Computed values

clean (11$\bar{2}$0) surface of GaN, neutral Sc atom on Ga's site, 1.14 nm² cell by ωB97M-V//r2SCAN+rVV10 (remark: r2SCAN+rVV10 missed its lab check) → segregation energy from the fifth atomic layer to the surface layer (negative if favourable) -0.66 eV, segregation energy, atomic layer 5 → atomic layer 2 (negative values favor segregation) -0.11 eV, segregation energy from the fifth to the third atomic layer (negative if favorable) -0.03 eV, segregation energy from the fifth atomic layer to the fourth atomic layer (negative if favourable) 0.03 eV